Simulation summary

Ga4Al6P2Sb3As5 (C2); MACE-MPA-0 (machine-learned potential); VRH shear modulus G: 32.32 GPa; Hill-averaged Young's modulus: 83.55 GPa; highest phonon frequency at q = 0 for the cell used in the calculation: 375.3 cm⁻¹; excess enthalpy over a mechanical mixture of Imm2 Ga2Al3PAs4 and Imm2 Ga2Al3PSb4: 16.04 meV atom⁻¹; Hill-averaged Poisson ratio: 0.292; Vickers hardness H_V from an empirical formula: 4.881 GPa
WTiMo2Se8 (Cm, #8); GFN1-xTB (tight binding) (remark: doubtful: it relaxed to a cell whose proportions differ from the given one's by over 8%); density of states within about 0.4 eV of the Fermi energy: 0.481 states/eV per atom